{"compound": "melt-quenched amorphous InGaZnO4 (quench rate 270 K/ps)", "system": "O atom (bonded to 1 In, 1 Ga and 1 Zn; 3.40 Å from the defect) at an O vacancy holding two H (charge +2; as one H on metal and a hydroxyl; the missing O was bonded to 2 In and 1 Ga; nearest metals Ga at 1.8 Å, In at 2.4 Å, Zn at 2.9 Å, In at 3.0 Å and In at 3.7 Å)", "method": "r²SCAN", "remark": "not checked against measurements; a learned potential made the glass; without the cell's charged background, about 0.2 eV higher per unit of positive charge; with the core hole its sign may differ", "O 1s binding energy shift without final-state effects, relative to the O average in the defect-free film [eV]": 0.08, "O 1s binding energy shift without final-state effects, relative to the same atom in the absence of the defect [eV]": 0.05}